Compound  Case  Method  Remark  Quadrupole coupling C_Q of ¹⁷O [MHz]  Field-gradient asymmetry η
InGaZnO4 in a low-density amorphous state at 4.75 g/cm³  O atom (bonded to 4 Zn; 2.58 Å from the defect) at an O vacancy holding two H (charge 0; as two H on metals; the missing O was bonded to 2 In and 1 Zn; nearest metals In at 2.1 Å, In at 2.5 Å, Zn at 2.5 Å, Zn at 2.6 Å and Zn at 3.7 Å)  DFT (r2SCAN)  such values missed their lab check; a learned potential made the glass  1.94  0.68